Computed values

At the r²SCAN level, substitutional Ir on the vanadium site in V₂AlC (vanadium aluminum carbide) (P6₃/mmc) shows an Ir site moment, m(Ir) of 0 Bohr magnetons, a V_rel of 2.0 Å³, a minimum Ir-C distance of 2.15 Å and a minimum Ir-Al distance of 2.59 Å.